Simulation summary

Crystal & Symmetry & Theory & Ni spin moment magnitude (with SOC) [μ_B] & Spin contribution to the total magnetic moment with SOC [μB per formula unit] \\
\hline
Cd$_{2}$NiPaO$_{6}$ (cadmium nickel protactinium oxide) & No. 12 & r²SCAN+U & 1.02 & 1.01 \\